{"compound": "tetragonal CaTiO3", "space_group": "I4/mcm", "method": "TASK", "calculated smallest vertical gap minus fundamental gap at the TASK level [eV]": 0.00}
{"compound": "Ga2SnTe", "space_group": "I-42d, No. 122", "method": "TASK", "calculated smallest vertical gap minus fundamental gap at the TASK level [eV]": 0.00}
{"compound": "Sc3GaS6", "space_group": "R3, No. 146", "method": "TASK", "calculated smallest vertical gap minus fundamental gap at the TASK level [eV]": 0.46}
{"compound": "Ca3Al2P4", "space_group": "C2/c, No. 15", "method": "TASK", "calculated smallest vertical gap minus fundamental gap at the TASK level [eV]": 0.00}
{"compound": "lithium orthotitanate (Li4TiO4)", "space_group": "Cmcm, No. 63", "method": "TASK", "calculated smallest vertical gap minus fundamental gap at the TASK level [eV]": 0.00}
{"compound": "TbTiO3F", "space_group": "C2/m, No. 12", "method": "TASK", "remark": "4f levels left out", "calculated smallest vertical gap minus fundamental gap at the TASK level [eV]": 0.12}
{"compound": "Cd2ZnSe3", "space_group": "Imm2, No. 44", "method": "TASK", "calculated smallest vertical gap minus fundamental gap at the TASK level [eV]": 0.00}
{"compound": "chalcopyrite MgSnAs2", "method": "TASK", "calculated smallest vertical gap minus fundamental gap at the TASK level [eV]": 0.00}
{"compound": "KSc2F7", "space_group": "Cmmm", "method": "TASK", "calculated smallest vertical gap minus fundamental gap at the TASK level [eV]": 0.03}
{"compound": "LiSiB", "space_group": "P63mc, No. 186", "method": "TASK", "calculated smallest vertical gap minus fundamental gap at the TASK level [eV]": 0.79}
{"compound": "La3Ga5SnO14", "space_group": "P3, No. 143", "method": "TASK", "calculated smallest vertical gap minus fundamental gap at the TASK level [eV]": 0.10}
{"compound": "barium antimonate (BaSb2O6)", "space_group": "P-31m, No. 162", "method": "TASK", "calculated smallest vertical gap minus fundamental gap at the TASK level [eV]": 0.13}
{"compound": "AgGaSiO4", "space_group": "R3c", "method": "TASK", "calculated smallest vertical gap minus fundamental gap at the TASK level [eV]": 0.00}
{"compound": "In3AlO6", "space_group": "R-3", "method": "TASK", "calculated smallest vertical gap minus fundamental gap at the TASK level [eV]": 0.15}
{"compound": "Ag2Cu2TiS4", "space_group": "I-42m, No. 121", "method": "TASK", "calculated smallest vertical gap minus fundamental gap at the TASK level [eV]": 0.26}
{"compound": "CdIn2S4", "space_group": "Fd-3m", "method": "TASK", "calculated smallest vertical gap minus fundamental gap at the TASK level [eV]": 0.15}
{"compound": "MgZnSn2As4", "space_group": "I-4", "method": "TASK", "calculated smallest vertical gap minus fundamental gap at the TASK level [eV]": 0.00}
{"compound": "barium dititanate (BaTi2O5)", "space_group": "C2, No. 5", "method": "TASK", "calculated smallest vertical gap minus fundamental gap at the TASK level [eV]": 0.53}
{"compound": "ordered Mg0.2Cd0.8O", "space_group": "I-4, No. 82", "method": "TASK", "calculated smallest vertical gap minus fundamental gap at the TASK level [eV]": 0.00}
{"compound": "cadmium diarsenide (CdAs2)", "space_group": "I4122, No. 98", "method": "TASK", "calculated smallest vertical gap minus fundamental gap at the TASK level [eV]": 0.86}
{"compound": "K2CdGeS4", "space_group": "I-42m", "method": "TASK", "calculated smallest vertical gap minus fundamental gap at the TASK level [eV]": 0.15}
{"compound": "Sc2Se2S", "space_group": "C2/m, No. 12", "method": "TASK", "calculated smallest vertical gap minus fundamental gap at the TASK level [eV]": 0.76}
{"compound": "CaZnSiO4·H2O", "space_group": "Cc, No. 9", "method": "TASK", "calculated smallest vertical gap minus fundamental gap at the TASK level [eV]": 0.00}
{"compound": "Sr5Cr2N7", "space_group": "P-1, No. 2", "method": "TASK", "calculated smallest vertical gap minus fundamental gap at the TASK level [eV]": 0.00}
{"compound": "ordered Mg0.25Cd0.25Zn0.5Te", "space_group": "I-42m, No. 121", "method": "TASK", "calculated smallest vertical gap minus fundamental gap at the TASK level [eV]": 0.00}
{"compound": "NaLiMgS2", "space_group": "P3m1, No. 156", "method": "TASK", "calculated smallest vertical gap minus fundamental gap at the TASK level [eV]": 0.00}
{"compound": "LiCaSb", "space_group": "Pnma, No. 62", "method": "TASK", "calculated smallest vertical gap minus fundamental gap at the TASK level [eV]": 0.00}
{"compound": "silicon diselenide (SiSe2)", "space_group": "P42/nmc, No. 137", "method": "TASK", "calculated smallest vertical gap minus fundamental gap at the TASK level [eV]": 0.39}
{"compound": "Cu2MgIn2S5", "space_group": "Cm, No. 8", "method": "TASK", "calculated smallest vertical gap minus fundamental gap at the TASK level [eV]": 0.00}
{"compound": "Ag2O3", "space_group": "Fdd2", "method": "TASK", "calculated smallest vertical gap minus fundamental gap at the TASK level [eV]": 0.18}
{"compound": "Nb2O2(S2O5)(SO3)2", "space_group": "Pc, No. 7", "method": "TASK", "calculated smallest vertical gap minus fundamental gap at the TASK level [eV]": 0.01}
{"compound": "Cd2OSe", "space_group": "I-42d, No. 122", "method": "TASK", "calculated smallest vertical gap minus fundamental gap at the TASK level [eV]": 0.00}